Within r2SCAN meta-GGA, Ag2SrS2(0001) (P-3m1) (film thickness 20.7 Å) is found to have a surface energy of 0.41 J/m2.
The (101) surface of CaNi2Cu4 (I4/mmm) (11.3 Å film) was studied in DFT (PBEsol), where its surface energy equals 1.79 J/m2.
CuTa5(110) (C2/m) (film thickness 12.8 Å) was studied in r2SCAN meta-GGA, where its surface energy equals 2.84 J/m2.
Tl5LaTe4(110) (C2/m) (film thickness 8.9 Å) was studied in MACE-MPA-0 (machine-learned potential), where its surface energy equals 0.24 J/m2.
Within DFT (PBEsol), PtSe(110) (P42/m) (film thickness 11.9 Å) is found to have a surface energy of 1.23 J/m2.
Pd4LaGe2(001) (P42/mnm) (film thickness 3.9 Å) was studied in PET-OMat-S (machine-learned potential), where its surface energy equals 1.15 J/m2.
The (101) surface of AuAg4 (I4/mmm) (8.5 Å film) was studied in MS-B86bl (remark: doubtful: it includes the strain energy of another functional's geometry), where its surface energy equals 0.97 J/m2.
Within r2SCAN+SOC, the (10-10) surface of In3Sb2 (P-3m1) (4.2 Å film) is found to have a surface energy of 0.58 J/m2.
LiKBr2(010) (Cmcm) (film thickness 14.5 Å) was studied in DFT (PBEsol), where its surface energy equals 0.23 J/m2.
Within HSE12s, TaSrF7(010) (P21/m) (film thickness 3.6 Å) (remark: doubtful: it includes the strain energy of another functional's geometry) is found to have a surface energy of 0.32 J/m2.
Within HSE06 hybrid DFT, BiSc3Te2(110) (I4/mmm) (film thickness 8.8 Å) (remark: doubtful: it includes the strain energy of another functional's geometry) is found to have a surface energy of 0.37 J/m2.
Within EAM (force field), Ni9Ti2Zr(0001) (R-3m) (film thickness 12.5 Å) is found to have a surface energy of 1.76 J/m2.
Ba2Ca2SbBiS(100) (I4mm) (film thickness 13.0 Å) was studied in SevenNet-0 (machine-learned potential), where its surface energy equals 0.36 J/m2.
wurtzite-derived Mg2SbN3(110) (film thickness 10.2 Å) was studied in HISS+SOC (remark: doubtful: it includes the strain energy of another functional's geometry), where its surface energy equals 1.92 J/m2.
Within MACE-MPA-0 (machine-learned potential), Au4LaBa(11-20) (P6/mmm) (film thickness 9.5 Å) is found to have a surface energy of 0.63 J/m2.
Within r2SCAN+D3(BJ), NbHf2Sc3N6(010) (C2/m) (film thickness 14.1 Å) (remark: doubtful: it includes the strain energy of another functional's geometry) is found to have a surface energy of 3.45 J/m2.
The (100) surface of BaMgAg (I4/mmm) (11.8 Å film) was studied in PBEsol+D3(BJ) (remark: doubtful: it includes the strain energy of another functional's geometry), where its surface energy equals 0.81 J/m2.
Within r2SCAN meta-GGA, InY3S(100) (Cmcm) (film thickness 5.8 Å) is found to have a surface energy of 1.21 J/m2.
Al2CoSi2(010) (C2/m) (film thickness 3.7 Å) was studied in vdW-DF3-opt1 (remark: doubtful: it includes the strain energy of another functional's geometry), where its surface energy equals 1.63 J/m2.
Zn4AuHf(11-20) (P6/mmm) (film thickness 6.4 Å) was studied in HSE06 hybrid DFT (remark: doubtful: it includes the strain energy of another functional's geometry), where its surface energy equals 1.28 J/m2.
In4GeS3(100) (Pmmn) (film thickness 13.9 Å) was studied in DFT (PBEsol), where its surface energy equals 0.33 J/m2.
InPt2Sr2(010) (C2/c) (film thickness 5.9 Å) was studied in DFT (PBEsol), where its surface energy equals 0.98 J/m2.
Pb3Mg2S3Se2(11-20) (R3m) (film thickness 4.0 Å) was studied in HSE06 hybrid DFT, where its surface energy equals 0.17 J/m2.
AuPtCa2(010) (Amm2) (film thickness 7.8 Å) was studied in HSE06 hybrid DFT (remark: doubtful: it includes the strain energy of another functional's geometry), where its surface energy equals 0.86 J/m2.